First-principles data

Within DFT-r2SCAN, V6WAl [Pm-3] is found to have a nearest-neighbour spacing d(V–V) of 2.38 Å, a NN V–W separation of 2.68 Å and a NN V–Al separation of 2.69 Å. Within DFT-r2SCAN, LaRh2B2 [I4/mmm] is found to have a NN Rh–B separation of 2.13 Å and a NN La–B separation of 3.20 Å. Within DFT-r2SCAN, Zn5Ga7 [C2/m] is found to have a NN Zn–Ga separation of 2.56 Å, a nearest-neighbour spacing d(Ga–Ga) of 2.57 Å and a nearest-neighbour spacing d(Zn–Zn) of 2.67 Å. C22H28CoN2O10 [P-1] was studied in r²SCAN+rVV10, where its NN H–O separation equals 0.98 Å, its NN H–C separation equals 1.08 Å, its NN C–O separation equals 1.26 Å, its NN N–C separation equals 1.33 Å, its nearest-neighbour spacing d(C–C) equals 1.37 Å and its NN Co–O separation equals 2.03 Å. Nb2RhIr [P4/mmm] was studied in DFT-r2SCAN, where its NN Nb–Ir separation equals 2.79 Å and its NN Nb–Rh separation equals 2.79 Å. Pd3ScO6 [Cmmm] was studied in DFT-r2SCAN, where its NN Pd–O separation equals 1.96 Å and its NN Sc–O separation equals 2.19 Å. Ta3Zn [P4/mmm] was studied in DFT-r2SCAN, where its NN Ta–Zn separation equals 2.80 Å and its nearest-neighbour spacing d(Ta–Ta) equals 2.82 Å. Nb4AuSiC2 [P-6m2] was studied in DFT-r2SCAN, where its NN Nb–C separation equals 2.18 Å, its NN Nb–Si separation equals 2.65 Å and its NN Nb–Au separation equals 2.90 Å. Ba3UVS6 [R-3c] was studied in r²SCAN+rVV10, where its NN V–S separation equals 2.54 Å, its NN U–S separation equals 2.72 Å and its NN Ba–S separation equals 3.15 Å. MnCl4 (manganese(IV) chloride) [P2/c] was studied in r²SCAN+U+rVV10, where its NN Mn–Cl separation equals 2.18 Å. Within DFT-r2SCAN, Cu2Te2O5Br2 [P-4] is found to have a NN Te–O separation of 1.88 Å, a NN Cu–O separation of 1.93 Å and a NN Cu–Br separation of 2.38 Å. WMnNi6 [P4/mmm] was studied in DFT-r2SCAN, where its nearest-neighbour spacing d(Ni–Ni) equals 2.51 Å, its NN W–Ni separation equals 2.51 Å and its NN Mn–Ni separation equals 2.53 Å.